First-principles data

crystal; space group; system; expt.; method; remark; result
KBiO2; R-3m; -; -; BLYP; -; hole mass (harmonic mean over directions) 2.469 m_e
ScNi3; Pm-3m; at the lattice parameters of ScPd3; -; GGA-PBEsol; -; elastic Debye temperature 332.8 K
Y2ScInN4; R-3m; (10-10) plane strained biaxially by +2%; -; GGA-PBE; -; "lattice constant a 3.377 Å; lattice constant c 33.19 Å; density 5.890 g/cm³; mean distance to the nearest neighbour 2.341 Å; shortest distance from N to its first shell of neighbours 2.316 Å; longest distance from N to its first shell of neighbours 2.457 Å"
AlB5N6; R32; (0001) plane strained biaxially by -1%; -; revPBE+D3(BJ); -; computed smallest direct gap 3.833 eV
fluorite-type nickel disilicide; -; (001) plane strained biaxially by +1.2%; -; GFN1-xTB (tight binding); -; lowest optical phonon at the zone centre (negative if imaginary) 165.8 cm⁻¹
Cd5SeTe4; R3m; -; -; revTPSS; -; electron effective mass 0.07 electron masses
GeTi2O6; C222; -; -; GGA-PBE; doubtful; electron effective mass 1.58 electron masses
Ca3TiCAs2; P-6m2; -; -; GGA-PBEsol; -; magnetic moment 0.17 μB per atom
Ge3Br2I4; P-3m1; (0001) plane strained biaxially by -1%; -; LDA; -; "energy relative to the unstrained cell 1.124 meV/atom; mean in-plane stress, positive in tension -0.550 GPa"
Ba2Al4AsP3; P21; uniaxially strained by -1.5% along [100]; -; PBE+D4; -; volume 23.8 Å³ per atom
Pt2Pd2GeSi3; Pm; -; -; GGA-PBE; -; formation energy -0.54 eV per atom
Cr2I2ClBr3; -; 2D sheet, biaxial strain ε∥ = +0.5%; -; PBEsol+U; -; largest spin moment on one atom 3.204 μB
In2Al2NAs3; Pm; -; -; WC; -; density of states within about 0.2 eV of the Fermi level 0.084 states/eV per atom
rock-salt vanadium nitride; -; -; formation enthalpy -217.5 kJ/mol (298 K); MS2; -; formation energy -0.99 eV per atom
Co3Al; P-3m1; -; -; EAM (force field); -; volume 11.6 Å³ per atom
CuNbO3; R-3c; -; -; GGA-PBEsol; -; bulk modulus 229 GPa
Mo2SSe2Te; Cm; +2.4% uniaxial strain along [001]; -; PBE+D3(BJ); -; volume 20.4 Å³ per atom
Ba2LaIrO6; R-3; (0001) plane strained biaxially by -1.2%; -; GGA-PBE; -; volume 16.0 Å³ per atom
Co3Ni5Si8; Pm; -; -; SevenNet-l3i5 (machine-learned potential); -; "shear modulus (Hill average) 45.26 GPa; Young's modulus (Hill average) 124.9 GPa; Poisson's ratio (Hill average) 0.380; longitudinal speed of sound in a polycrystal 6.250 km/s; transverse speed of sound in a polycrystal 2.752 km/s; elastic Debye temperature 403.2 K"
InGaAlAs3; P3m1; -; -; GFN1-xTB (tight binding); -; lowest optical phonon at the zone centre (negative if imaginary) 14.07 cm⁻¹
YAlGe; Cmcm; -; -; vdW-DF-C09; -; computed band gap 0.00 eV
MnCo3Ni; R3m; P = 6 GPa; -; PET-OMat-S (machine-learned potential); -; volume 10.1 Å³ per atom
D019 trititanium aluminide; -; under +1.2% shear between [0001] and [1-100]; -; PET-MAD-S 1.6 (machine-learned potential); -; lowest optical phonon at the zone centre (negative if imaginary) 138.5 cm⁻¹
CdHg2Zn2Te5; Imm2; -; -; GGA-PBE; -; volume 33.7 Å³ per atom